Computed values

The removal of one surface atom as SiI2(g) on Si(111), with one H on each top Si atom, after replacing 2.6 H per nm² by I (1.15 nm² cell) was studied in HSE06//r2SCAN+rVV10 (remark: not checked against measurements; an upper bound), where its ΔE$_{rem}$ (minimum over sites found, any ligands supplied by the surface) equals 6.56 eV.